Simulation summary

Within transition-state theory on r2SCAN+rVV10, the reaction O-[C3H9Si]* + MoCp2H2 → O-MoH(C5H5)2* + [C3H9Si]H (MoCp2H2 = bis(cyclopentadienyl)dihydridomolybdenum) at a full inhibitor layer of (dimethylamino)trimethylsilane (bound by SiMe3(NMe2) + H* → SiC3H9* + C2H7N; 2.8 per nm²), less one molecule per cell, on amorphous SiO$_{2}$ with 4.1×10¹⁴ OH/cm² (1.45 nm² cell, gas at 10 Pa) (remark: not checked against measurements; from a constrained structure, not a true saddle; one patch of a glass that a learned potential made; the slab has a lower form; with estimated vibrations) is found to have a log10 of the prefactor of the reaction from the adsorbed state in s⁻¹ at 250 °C of 12.7 and a log10 k$_{fwd}$ (k$_{fwd}$ in s⁻¹, adsorbed reactant) at 250 °C of -17.9.
An O atom (neighbours Ga at 1.86 Å (which has 5 O), Zn at 1.96 Å (4 O), In at 2.08 Å (6 O); 2.16 Å from the defect) at an O vacancy (charge +2; the missing O was bonded to 2 In and 1 Ga; nearest metals In at 2.2 Å, In at 2.5 Å, Ga at 3.0 Å, Ga at 3.1 Å and In at 3.3 Å) in a-In–Ga–Zn–O with cation ratio In:Ga:Zn = 3:1:2 (1 eV broadening, energy scale calibrated to ZnO's measured peak) was studied in r2SCAN with a full core hole (remark: not checked against measurements; a learned potential made the glass; includes a lasting rearrangement of the glass), where its peak absorption cross section at the oxygen K edge (1st peak out of 2) equals 0.99 Mb and its O K-edge absorption cross section at the 2nd of 2 peaks equals 0.74 Mb.
Niobium incorporated on the indium sublattice in ZnInGaO$_{4}$ (R3m) (ordered model, charge +2) was studied in PBEsol (partly with r2SCAN force constants) + T-matrix (remark: not checked against measurements; the defect's scattering is probably a little low; a weak resonance can come from the cell's size; the change in the bonds probably reaches beyond the atoms calculated; the real, disordered material conducts heat much less well), where its ν$_{res}$ for phonon scattering equals 1.9 THz.
Within BEEF-vdW on rescaled rev-vdW-DF2 geometries, B in place of one Si atom 5.1 Å below the Si-terminated C49-TiSi2(021) surface (axes a < c < b) (remark: the same calculation in rev-vdW-DF2 missed its lab check on pure metals; the real surface would probably be partly covered by its own adatoms) is found to have a ΔE for host + BH$_{3}$(g) → host with B in place of one Si + 3/2 H$_{2}$(g) + Si(s) of 0.43 eV.
Within r2SCAN+rVV10, O in place of N at the 180° domain wall on (21-30) in wurtzite AlN (an IDB* with a kink every 2½ cells, whose step moves those kinks, at +4% biaxial strain across the polar axis, charge +1, one defect per 83 Å² of wall) (remark: not checked against measurements; uncorrected for its images' field, which can attract the wall) is found to have a barrier to the wall stepping through the defect in the more favorable direction of 0.523 eV, a domain-wall step barrier through the defect, harder direction of 0.523 eV, a ΔE$_{barrier}$ for the DW to pass the defect, overall, easier direction of 0.766 eV and a maximum cumulative energy rise as the domain wall passes the defect, harder direction of 0.810 eV.
RhSi (Pnma) was studied in RPBE + Boltzmann transport (remark: the same calculation in r2SCAN missed its lab check), where its phonon-limited electrical resistivity along a at 295 K equals 273 micro-ohm cm, its ρ$_{ph}$ along the b axis at 295 K equals 27.6 micro-ohm cm, its electron-phonon resistivity at 295 K along [001] equals 73.3 micro-ohm cm and its ρ$_{ph}$,avg at 295 K (average over directions) equals 56.0 micro-ohm cm.
An O atom (bonded to 2 In and 2 Zn; 3.88 Å from the defect) at an O vacancy (charge 0; the missing O was bonded to 2 In and 2 Zn; nearest metals Zn at 2.1 Å, In at 2.3 Å, Zn at 2.3 Å, In at 2.5 Å and Zn at 2.9 Å) in amorphous In-Ga-Zn oxide (In:Ga:Zn = 5:1:6) was studied in r²SCAN (remark: not checked against measurements; a learned potential made the glass; it may ionize in a larger cell; with the core hole its sign may differ), where its initial-state O 1s core-level binding energy shift relative to the O average in the defect-free film equals -0.12 eV and its O 1s binding energy shift in the initial-state approximation, relative to the same atom without the defect equals 0.13 eV.
Within rev-vdW-DF2//r2SCAN+rVV10, MoO2Cl2 adsorbed on a full inhibitor layer of acetic acid (bound by AcOH + OH* → C2H3O2* + H2O; 3.9 per nm²), less one molecule per cell, on amorphous Ta$_{2}$O$_{5}$ with 4.7×10¹⁴ OH/cm² (1.27 nm² cell) (remark: not checked against measurements; one patch of a glass that a learned potential made; the slab has a lower form) is found to have an energy of molecular adsorption, with negative values meaning bound of -1.46 eV.